| Crystal | Space group | System | Method | Result |
|---|---|---|---|---|
| Rh | Fm-3m | cleavage through a sheet of Te on Rh sites in the (111) plane, 4.0 Te per nm² or 1 per 4 primitive cells of the plane, neutral cell, cut between atomic planes 2.19 Å apart | r²SCAN | cohesive stress at a rigid separation of 0.25 Å 22.0 GPa; cohesive stress at a rigid separation of 0.45 Å 25.6 GPa; cohesive stress at a rigid separation of 0.65 Å 24.1 GPa; cohesive stress at a rigid separation of 0.9 Å 19.7 GPa; cohesive stress at a rigid separation of 1.4 Å 11.1 GPa; cohesive stress at a rigid separation of 2.2 Å 3.60 GPa |
| MoSi2 | #139 | cleavage through a sheet of Al on Mo sites in the (001) plane, C11b, Al areal density 2.44 atoms/nm², i.e. 1 per 4 primitive cells of the cleavage plane, no net charge, cleavage between layers separated by 1.33 Å, symmetric Si termination | r²SCAN | cohesive stress at a rigid separation of 0.25 Å 25.2 GPa; cohesive stress at a rigid separation of 0.45 Å 31.4 GPa; cohesive stress at a rigid separation of 0.54 Å 31.9 GPa; cohesive stress at a rigid separation of 0.65 Å 31.3 GPa; cohesive stress at a rigid separation of 0.9 Å 27.4 GPa; cohesive stress at a rigid separation of 1.4 Å 14.6 GPa |